Computed values

AlN (10-10) surface, OH:Al = 1:1 and H:N = 1:1 in the top layer, OH on Al and H on N, reaction O-H* + MoO2Cl2 → O-MoO2Cl* + HCl (first ligand exchange), 0.93 nm² supercell by r2SCAN+rVV10 (remark: not checked against measurements) -> precursor-state adsorption energy before reaction (negative = bound) -1.59 eV, reaction energy from separated reactants to separated products -0.47 eV, reaction energy at the most stable site found, from separated reactants to separated products -0.52 eV, product-complex energy relative to the separated reactants (products adsorbed, not yet desorbed) -0.78 eV, E_des (product) 0.32 eV
α-cristobalite SiO2(101) with 4.9 single silanols per nm², etch step (*O)Si(OH)3 + HF(g) → *OH + SiF(OH)3(g) (HF breaking the last Si-O back bond; once the site has reacted with 2 H2O), 1.63 nm² cell by RPBE//r2SCAN+rVV10 (remark: not checked against measurements) -> adsorption energy of the pre-reaction complex (negative if exothermic) -0.45 eV, reaction energy from separated reactants to separated products -0.56 eV, reaction energy from separated reactants to separated products at the most favorable site found -0.59 eV, adsorbed product complex energy with respect to the isolated reactants -0.87 eV, energy required to desorb the volatile reaction product 0.31 eV
Cl-terminated Si(001)-(2×1) under +3.0% biaxial strain, reaction H(g) + Cl* → HCl(g) (abstraction by a radical) at a surface Si atom, 2.51 nm² supercell by HSE06-D3(BJ)//r2SCAN+rVV10 with a CCSD(T) cluster correction (remark: not checked against measurements) -> precursor-state adsorption energy before reaction (negative = bound) -0.01 eV, reaction energy from separated reactants to separated products -0.38 eV, product-complex energy relative to the separated reactants (products adsorbed, not yet desorbed) -0.59 eV, E_des (product) 0.20 eV
H/Si0.5Ge0.5(100)-(2×1) at a coverage of one H on each dimer atom, etch step (*Ge)(*GeH)(*Si)SiH + HF(g) → (*Ge)(*GeH)SiHF + *SiH (HF breaking the Si-Si back bond), reactant geometry at Si: r(Si–H) = 1.49, r(Si–Si) = 2.36, r(Si–Ge) = 2.40 and 2.45 Å, scissile bond 2.36 Å, A_cell = 1.22 nm² by rev-vdW-DF2//r2SCAN+rVV10 (remark: not checked against measurements; one random arrangement of the alloy) -> adsorption energy of the pre-reaction complex (negative if exothermic) -0.20 eV, reaction energy ΔEr (product relative to isolated reactants) -0.53 eV
hydroxylated monoclinic HfO2(-111), with 2.3 terminal OH and 2.3 bridging OH per nm², reaction O-MoF5* + H2O → O-MoF4(OH)* + HF (co-reactant's ligand exchange; following O-H* + MoF6 → O-MoF5* + HF; the grafted Mo is bonded to two O of the surface), 1.31 nm² cell by RPBE//r2SCAN+rVV10 (remark: not checked against measurements; the reference surface relaxed to a lower form) -> precursor-state adsorption energy before reaction (negative = bound) -0.83 eV, reaction energy from separated reactants to separated products 0.35 eV, reaction energy at the most stable site found, from separated reactants to separated products 0.54 eV, product-complex energy relative to the separated reactants (products adsorbed, not yet desorbed) -0.06 eV, E_des (product) 0.41 eV
(0001)-oriented cobalt with a clean surface, etch step CHF3(g) → CHF2 (on 2 Co) + F (on 3 Co) (CHF3 breaking its C-F bond), 0.84 nm² supercell by rev-vdW-DF2//r2SCAN+rVV10 (remark: not checked against measurements) -> adsorption energy of the unreacted molecule (negative = exothermic) -0.15 eV, ΔE from the separated reactants to the product -0.35 eV
hydroxyl-terminated α-Al2O3(0001), 15.3 bridging OH per nm², reaction (O)2Al(OiPr)* + H2O → (O)2Al(OH)* + iPrOH (co-reactant's ligand exchange; following O-H* + AlMe2(OiPr) → O-AlMe(OiPr)* + CH4 and then O-H* + O-AlMe(OiPr)* → (O)2Al(OiPr)* + CH4; the grafted Al is bonded to one Al, two O and one OH of the surface), 1.37 nm² supercell by r2SCAN+rVV10 (remark: not checked against measurements) -> precursor-state adsorption energy before reaction (negative = bound) -0.83 eV, reaction energy from separated reactants to separated products 0.15 eV, product-complex energy relative to the separated reactants (products adsorbed, not yet desorbed) -0.59 eV, E_des (product) 0.74 eV
H-terminated Ge(110), reaction SiH4(g) + H* → SiH3* + H2(g) (exchange with a surface group; the molecule's Si atom gives one of its own H atoms to the leaving group, and takes the surface's) at a surface Ge atom, 1.36 nm² supercell by ωB97M-V//r2SCAN+rVV10 (remark: not checked against measurements) -> precursor-state adsorption energy before reaction (negative = bound) -0.17 eV, reaction energy from separated reactants to separated products -0.18 eV, product-complex energy relative to the separated reactants (products adsorbed, not yet desorbed) -0.23 eV, E_des (product) 0.05 eV
clean GaAs(001)(2×4)-β2, reaction GaCl3(g) → GaCl2* + Cl* (dissociative adsorption; GaCl2 goes to the Ga atom and Cl to the As atom) at a threefold atom at the trench's edge and the dimer atom that it bears (bare Ga and bare As), 2.55 nm² supercell by r2SCAN+rVV10 (remark: not checked against measurements) -> precursor-state adsorption energy before reaction (negative = bound) -1.65 eV, energy of the product at the best site found, relative to the separated reactants -1.16 eV
clean InAs(110), reaction SiMe3(NMe2) → SiMe3* + NMe2* (dissociative adsorption), 1.57 nm² supercell by r2SCAN+rVV10 (remark: not checked against measurements) -> precursor-state adsorption energy before reaction (negative = bound) -1.12 eV, ΔE_rxn from the separated reactants to the product -0.31 eV
bare wurtzite ZnO(10-10), etch step CHF3(g) → CHF2 (on 1 O) + F (on 2 Zn) (CHF3 breaking its C-F bond), 1.34 nm² cell by rev-vdW-DF2//r2SCAN+rVV10 (remark: not checked against measurements) -> adsorption energy of the pre-reaction complex (negative if exothermic) -0.43 eV, reaction energy ΔEr (product relative to isolated reactants) -0.91 eV
clean hexagonal La2O3(0001) surface, etch step HBr(g) → Br (on 2 La) + H (on 1 O) (HBr splitting its H-Br bond, starting over La and O), 1.20 nm² supercell by ωB97M-V//r2SCAN+rVV10 (remark: not checked against measurements) -> adsorption energy of the unreacted molecule (negative = exothermic) -0.30 eV, ΔE from the separated reactants to the product -2.13 eV